Calculated properties

With r2SCAN+rVV10, we obtain for Hf3O2S4 [C2/m] a bulk modulus of 80 GPa.
With r²SCAN, we obtain for Y2Ni2O7 [Fd-3m, No. 227] a bulk modulus of 207 GPa.
Calculations on LiTi2N3 [Cmcm] with r²SCAN yield a bulk modulus of 143 GPa.
With r2SCAN+rVV10, we obtain for CdSiN2 [I-42d] a bulk modulus of 196 GPa.
Calculations on CsSi8H [P2_1/m, No. 11] with r²SCAN yield a bulk modulus of 63 GPa.
Calculations on Ca2OBr2 [P2_1/c, No. 14] with r²SCAN yield a bulk modulus of 41 GPa.
Calculations on CoBeB3 [Pmn2_1, No. 31] with GGA-PBEsol yield a bulk modulus of 230 GPa.
Calculations on ScHfOsIr [F-43m, No. 216] with r²SCAN yield a bulk modulus of 208 GPa.